Computed values

Task: estimate the DFT-PBEsol result for amorphous Ti30Si45C25 (melt-quenched) (remark: some light atoms bonded to each other; not fully relaxed; a learned potential made the glass).
Answer: characteristic distance from C to its nearest C neighbour 2.29 Å, typical separation between each C atom and its closest Ti atom 2.11 Å, typical separation between each C atom and its closest Si atom 1.89 Å, characteristic distance from Ti to its nearest Ti neighbour 2.92 Å, typical separation between each Ti atom and its closest Si atom 2.56 Å and characteristic distance from Si to its nearest Si neighbour 2.42 Å